First-principles data

Crystal; Space group; Method; Remark; Result
MgCd7Te8; F-43m, #216; r2SCAN + spin-orbit coupling; -; "undoped carriers of each sign (600 K) 1.8e+14 per cm³; undoped carriers of each sign (900 K) 1.5e+16 per cm³"
Pt3In7; Im-3m, #229; r2SCAN + spin-orbit coupling; The undoped crystal's own electrons and holes change the coefficient by 10 μV/K or more up to 10²¹ per cm³ at 300 K, up to 10²¹ at 600 K and up to 10²¹ at 900 K, and the second set's often at heavier doping and lower temperature too. Those values, of which some even have their sign reversed, hang on the overlap, and on giving electrons and holes the same relaxation time. HSE06 gives these bands no gap; "undoped carriers of each sign (300 K) 2.1e+21 per cm³; undoped carriers of each sign (600 K) 2.1e+21 per cm³; undoped carriers of each sign (900 K) 2.1e+21 per cm³"
CuSi2P3; Cc, #9; r2SCAN + spin-orbit coupling; The undoped crystal's own electrons and holes change the coefficient by 10 μV/K or more up to 10¹⁸ per cm³ at 600 K and up to 10¹⁹ at 900 K, and the second set's often at heavier doping and lower temperature too. Those values, of which some even have their sign reversed, hang on the gap, and on giving electrons and holes the same relaxation time. r2SCAN usually makes a gap too narrow. HSE06 gives these bands a gap of 0.98 eV; "undoped carriers of each sign (300 K) 1.3e+15 per cm³; undoped carriers of each sign (600 K) 5.8e+17 per cm³; undoped carriers of each sign (900 K) 6.1e+18 per cm³"
Ag2CdGeTe2Se2; C2, #5; r2SCAN + spin-orbit coupling; The undoped crystal's own electrons and holes change the coefficient by 10 μV/K or more up to 10¹⁹ per cm³ at 600 K and up to 10²⁰ at 900 K, and the second set's often at heavier doping and lower temperature too. Those values, of which some even have their sign reversed, hang on the gap, and on giving electrons and holes the same relaxation time. r2SCAN usually makes a gap too narrow. HSE06 gives these bands a gap of 0.67 eV; "undoped carriers of each sign (300 K) 2.4e+16 per cm³; undoped carriers of each sign (600 K) 9.2e+17 per cm³; undoped carriers of each sign (900 K) 5e+18 per cm³"
Sr3Bi2; R-3, #148; r2SCAN + spin-orbit coupling; The undoped crystal's own electrons and holes change the coefficient by 10 μV/K or more up to 10¹⁸ per cm³ at 300 K, up to 10¹⁹ at 600 K and up to 10¹⁹ at 900 K, and the second set's often at heavier doping and lower temperature too. Those values hang on the gap, and on giving electrons and holes the same relaxation time. r2SCAN usually makes a gap too narrow. HSE06 gives these bands a gap of 0.25 eV; "undoped carriers of each sign (300 K) 2.4e+17 per cm³; undoped carriers of each sign (600 K) 3.9e+18 per cm³; undoped carriers of each sign (900 K) 1.6e+19 per cm³"
TiSb2; I4/mcm, #140; r2SCAN + spin-orbit coupling; The undoped crystal's own electrons and holes change the coefficient by 10 μV/K or more up to 10²¹ per cm³ at 300 K, up to 10²¹ at 600 K and up to 10²¹ at 900 K, and the second set's often at heavier doping and lower temperature too. Those values, of which some even have their sign reversed, hang on the overlap, and on giving electrons and holes the same relaxation time. HSE06 gives these bands no gap; "undoped carriers of each sign (300 K) 3.5e+20 per cm³; undoped carriers of each sign (600 K) 4.7e+20 per cm³; undoped carriers of each sign (900 K) 6.7e+20 per cm³"
Ca2ZnP2; Cmc2_1, #36; HSE06 + spin-orbit coupling; -; undoped carriers of each sign (900 K) 1.5e+15 per cm³
TbPdAs; Pnma, #62; HSE06; -; "undoped carriers of each sign (300 K) 6e+18 per cm³; undoped carriers of each sign (600 K) 2.1e+19 per cm³; undoped carriers of each sign (900 K) 4.8e+19 per cm³"
tetradymite-type Bi2Te2Se; R-3m, #166; r2SCAN + spin-orbit coupling; The undoped crystal's own electrons and holes change the coefficient by 10 μV/K or more up to 10¹⁸ per cm³ at 300 K, up to 10¹⁹ at 600 K and up to 10²⁰ at 900 K, and the second set's often at heavier doping and lower temperature too. Those values, of which some even have their sign reversed, hang on the gap, and on giving electrons and holes the same relaxation time. r2SCAN usually makes a gap too narrow. HSE06 gives these bands a gap of 0.27 eV; "undoped carriers of each sign (300 K) 2e+17 per cm³; undoped carriers of each sign (600 K) 5.2e+18 per cm³; undoped carriers of each sign (900 K) 2.1e+19 per cm³"
BiSe2; C2/m, #12; r2SCAN + spin-orbit coupling; The undoped crystal's own electrons and holes change the coefficient by 10 μV/K or more up to 10¹⁸ per cm³ at 600 K and up to 10¹⁹ at 900 K, and the second set's often at heavier doping and lower temperature too. Those values hang on the gap, and on giving electrons and holes the same relaxation time. r2SCAN usually makes a gap too narrow. HSE06 gives these bands a gap of 0.70 eV; "undoped carriers of each sign (300 K) 4.6e+14 per cm³; undoped carriers of each sign (600 K) 2.3e+17 per cm³; undoped carriers of each sign (900 K) 3.4e+18 per cm³"
YbMg2Sb2; P-3m1, #164; r2SCAN + spin-orbit coupling; "The undoped crystal's own electrons and holes change the coefficient by 10 μV/K or more up to 10²¹ per cm³ at 300 K, up to 10²¹ at 600 K and up to 10²¹ at 900 K, and the second set's often at heavier doping and lower temperature too. Those values, of which some even have their sign reversed, hang on the overlap, and on giving electrons and holes the same relaxation time. r2SCAN can close a real gap. HSE06 gives these bands a gap of 0.65 eV; The holes are so heavy that they may hop rather than move in bands, which the calculation assumes"; "undoped carriers of each sign (300 K) 3.8e+20 per cm³; undoped carriers of each sign (600 K) 7.7e+20 per cm³; undoped carriers of each sign (900 K) 1.2e+21 per cm³"
SrAg2SiSe4; I222, #23; HSE06 + spin-orbit coupling; -; "undoped carriers of each sign (600 K) 9.5e+14 per cm³; undoped carriers of each sign (900 K) 4.2e+16 per cm³"
Si3C; P-4m2; r2SCAN + spin-orbit coupling; The undoped crystal's own electrons and holes change the coefficient by 10 μV/K or more up to 10²⁰ per cm³ at 300 K, up to 10²¹ at 600 K and up to 10²¹ at 900 K, and the second set's often at heavier doping and lower temperature too. Those values hang on the overlap, and on giving electrons and holes the same relaxation time. r2SCAN can close a real gap. HSE06 gives these bands no gap; "undoped carriers of each sign (300 K) 1.6e+20 per cm³; undoped carriers of each sign (600 K) 2.2e+20 per cm³; undoped carriers of each sign (900 K) 3.2e+20 per cm³"
CdSb2; I4_122, #98; r2SCAN + spin-orbit coupling; The undoped crystal's own electrons and holes change the coefficient by 10 μV/K or more up to 10¹⁸ per cm³ at 300 K, up to 10¹⁹ at 600 K and up to 10²⁰ at 900 K, and the second set's often at heavier doping and lower temperature too. Those values, of which some even have their sign reversed, hang on the gap, and on giving electrons and holes the same relaxation time. r2SCAN usually makes a gap too narrow. HSE06 gives these bands a gap of 0.34 eV; "undoped carriers of each sign (300 K) 2.3e+17 per cm³; undoped carriers of each sign (600 K) 3.7e+18 per cm³; undoped carriers of each sign (900 K) 1.4e+19 per cm³"
TiPtSi; Pnma, #62; HSE06 + spin-orbit coupling; -; "undoped carriers of each sign (300 K) 1.1e+20 per cm³; undoped carriers of each sign (600 K) 2.2e+20 per cm³; undoped carriers of each sign (900 K) 3.9e+20 per cm³"
laitakarite (Bi4Se3); -; HSE06 + spin-orbit coupling; -; "undoped carriers of each sign (300 K) 9.4e+19 per cm³; undoped carriers of each sign (600 K) 1.1e+20 per cm³; undoped carriers of each sign (900 K) 1.5e+20 per cm³"
Ba2Zn2P2O; C2/m, #12; r2SCAN + spin-orbit coupling; The undoped crystal's own electrons and holes change the coefficient by 10 μV/K or more up to 10¹⁸ per cm³ at 900 K, and the second set's often at heavier doping and lower temperature too. Those values hang on the gap, and on giving electrons and holes the same relaxation time. r2SCAN usually makes a gap too narrow. HSE06 gives these bands a gap of 1.61 eV; "undoped carriers of each sign (600 K) 5.6e+14 per cm³; undoped carriers of each sign (900 K) 5.6e+16 per cm³"
In2AlAs3; I-4m2, #119; r2SCAN + spin-orbit coupling; The undoped crystal's own electrons and holes change the coefficient by 10 μV/K or more up to 10¹⁸ per cm³ at 900 K, and the second set's often at heavier doping and lower temperature too. Those values hang on the gap, and on giving electrons and holes the same relaxation time. r2SCAN usually makes a gap too narrow. HSE06 gives these bands a gap of 1.03 eV; "undoped carriers of each sign (600 K) 4e+15 per cm³; undoped carriers of each sign (900 K) 1.1e+17 per cm³"
Sr3Mo2N6; Imm2; r2SCAN + spin-orbit coupling; The undoped crystal's own electrons and holes change the coefficient by 10 μV/K or more up to 10¹⁸ per cm³ at 900 K, and the second set's often at heavier doping and lower temperature too. Those values hang on the gap, and on giving electrons and holes the same relaxation time. r2SCAN usually makes a gap too narrow. HSE06 gives these bands a gap of 2.00 eV; undoped carriers of each sign (900 K) 4.9e+16 per cm³
wurtzite GaAs; P63mc; r2SCAN + spin-orbit coupling; The undoped crystal's own electrons and holes change the coefficient by 10 μV/K or more up to 10¹⁸ per cm³ at 900 K, and the second set's often at heavier doping and lower temperature too. Those values hang on the gap, and on giving electrons and holes the same relaxation time. r2SCAN usually makes a gap too narrow. HSE06 gives these bands a gap of 1.23 eV; "undoped carriers of each sign (600 K) 1.7e+15 per cm³; undoped carriers of each sign (900 K) 7.8e+16 per cm³"
B2CS; I-42d; r2SCAN + spin-orbit coupling; -; undoped carriers of each sign (900 K) 3.5e+15 per cm³
Sr3CrN3; P6_3/m, #176; HSE06 + spin-orbit coupling; -; "undoped carriers of each sign (300 K) 1.8e+20 per cm³; undoped carriers of each sign (600 K) 2.3e+20 per cm³; undoped carriers of each sign (900 K) 3e+20 per cm³"
Ga4Sb3As; I-42m, #121; HSE06 + spin-orbit coupling; -; "undoped carriers of each sign (600 K) 1e+16 per cm³; undoped carriers of each sign (900 K) 2.5e+17 per cm³"
MoAlB MAB phase; Cmcm; HSE06 + spin-orbit coupling; -; "undoped carriers of each sign (300 K) 1.4e+21 per cm³; undoped carriers of each sign (600 K) 1.4e+21 per cm³; undoped carriers of each sign (900 K) 1.5e+21 per cm³"